First-principles data

Zr5TeS3 (space group Cm) by PET-OMat-S (machine-learned potential) → formation enthalpy -1.19 eV/atom
SnI2O6F2 (space group P2_1), free-standing 2D crystal, layer count 2 by HSE06+D3 (remark: doubtful) → EA 3.23 eV
SrYAu2Zn2 (space group P-3m1), (11-20)-oriented surface, t_film = 4.5 Å by HSE (remark: doubtful) → average DOS within approximately ±0.2 eV of the Fermi level 0.708 states/eV per atom
MgCd2Cl6 (space group C2/m), free-standing 2D crystal, number of layers: 1 by LDA (remark: doubtful: it includes the strain energy of another functional's geometry) → formation enthalpy -1.48 eV/atom
A15 W by r²SCAN → a 5.060 Å, density ρ 18.85 g/cm^3, ⟨d_NN⟩ 2.605 Å, average distance between W and its 12 nearest neighbours 2.892 Å [observed: a = 5.036 Å (β, cubic, possibly oxygen-stabilised), density = 19.1 g/cm³ (β (A15, Cr3Si type), pycnometric)]
Sr6Ca6SnSi5 (space group P-6) by CAM-B3LYP (remark: doubtful: it includes the strain energy of another functional's geometry) → excess enthalpy over a mechanical mixture of P-62m SrCaSn and P-62m SrCaSi -0.408 meV/atom
BaZnGa (space group P6_3/mmc), neutral gallium monovacancy, 24-atom supercell by r2SCAN+SOC → average DOS within approximately ±0.4 eV of the Fermi level 0.734 states/eV per atom
Ti2Sn, film with its surfaces parallel to the (10-10) planes, about 8 Å thick, with lead in place of the outermost tin by GGA-PBEsol → average DOS within approximately ±0.2 eV of the Fermi level 1.204 states/eV per atom
Ti2CoAl2 (space group I4mm), neutral aluminum monovacancy (12-fold site), 25 atoms per supercell, pure elements as reference by r2SCAN+rVV10 → formation energy E_f 3.16 eV
beta-TeI (space group C2/m), sheet, 2 layers by revTPSS → IP 5.86 eV
Cs2PbF2Cl2 (space group I4/mmm), (1 0 0)-oriented surface, t_film = 12.2 Å by N12-SX → IP 5.66 eV
GaAlNP (space group Cm), sulfur-for-phosphorus substitution (site 2 of 3), 1 in every 9 substituted by r²SCAN → a 13.13 Å, b 3.503 Å, c 8.225 Å, avg. dopant–NN distance (4 neighbors) 2.341 Å, volumetric strain based on volume per atom 0.326 %
PbCd2Hg2Se5 (space group P1) by HSE → computed width of the largest electronic gap close to E_F 1.434 eV, computed E_gap (HOMO-LUMO) 1.434 eV
KH3Cu2P2O8F2 (space group C2/m), neutral hydrogen monovacancy (1-fold site), 36 atoms per supercell, pure elements as reference by GGA-PBEsol → formation energy E_f 1.69 eV
RhPdBi4 (space group P4/mmm), (1 0 1)-oriented surface, t_film = 11.6 Å by GGA-PBEsol → E_vac − E_F 4.20 eV
TiNbZnSn (space group Pmmm), antimony-for-tin substitution, 1 in every 8 substituted by HSE → average DOS within approximately ±0.4 eV of the Fermi level 0.367 states/eV per atom
Ca2GaSi (space group Amm2), (1 1 0)-oriented surface, t_film = 8.9 Å by WC → E_vac − E_F 3.31 eV
Zr4TaC4 (space group I4/m), (1 0 0)-oriented surface, t_film = 3.6 Å by r²SCAN → average DOS within approximately ±0.2 eV of the Fermi level 0.808 states/eV per atom
NbNiAs (space group Pnma), (1 0 0)-oriented surface, t_film = 12.5 Å by HSE → average DOS within approximately ±0.2 eV of the Fermi level 0.460 states/eV per atom
Zr2Co2Au (space group P4/mbm) by LDA (remark: doubtful: it includes the strain energy of another functional's geometry) → formation enthalpy -0.49 eV/atom
ordered PtS0.5Se1.5, neutral platinum antisite on the selenium site (site 1 of 2) in a sheet, 24-atom supercell by MS2 (remark: doubtful) → IP 5.96 eV
Mn2Ga2Si (space group P-3m1), (0001)-oriented surface, t_film = 10.0 Å by r²SCAN → E_vac − E_F 4.35 eV
TiVMo2N4 (space group P-6m2), (11-20)-oriented surface, t_film = 7.0 Å by HSE (remark: doubtful: it includes the strain energy of another functional's geometry) → specific surface energy 2.84 J/m2
InN (space group F-43m), Ni substituting for In, 3.7% Ni by HISS → computed width of the largest electronic gap close to E_F 1.362 eV, computed E_gap (HOMO-LUMO) 1.362 eV, total magnetic moment per cell 3 Bohr magnetons, maximum spin magnetic moment on a single atom 1.970 Bohr magnetons [observed: undoped InN (zincblende, F-43m): band gap = 0.61 eV (direct)]
LaScAl2 (space group P4/mmm), (110) surface, 10.0 Å film by r2SCAN+SOC → computed band gap 0.00 eV
BeZn3S2Se2 (space group Cmm2), neutral selenium monovacancy, 32 atoms per supercell, pure elements as reference by r2SCAN+D3(BJ)-ATM → formation energy E_f 3.56 eV
BaZrO3 (space group R-3c), (10-10)-oriented surface, t_film = 5.1 Å by r²SCAN → computed lowest direct bandgap 3.529 eV [observed: bulk BaZrO3 (cubic perovskite, Pm-3m): smallest direct gap = 5.3 eV (Γ-Γ)]
Ru2NiAl3 (space group P4/mmm), (1 1 0)-oriented surface, t_film = 8.4 Å by MGGAC → average DOS within approximately ±0.2 eV of the Fermi level 0.643 states/eV per atom
Be2SeTe (space group I-42d) by GGA-PBEsol → hole effective mass (harmonic mean over directions) 0.392 m_0, median of the optical transition energies 5.592 eV
Pt3In2 (space group P6_3/mmc), bismuth-for-indium substitution (site 3 of 3), 1 in every 16 substituted by PET-OMat-S (machine-learned potential) → substitutional energy 1.10 eV
BiInO3 (space group R3c), (11-20) surface, 11.7 Å film by r²SCAN → specific surface energy 1.08 J/m2
Zr3AlSe (space group Cmcm) by LDA → computed band gap 0.00 eV